Calculated properties

## Ta2AgCl12 (P-1, no. 2)
HSE06+D3(BJ) results
formation energy: -1.2 eV/atom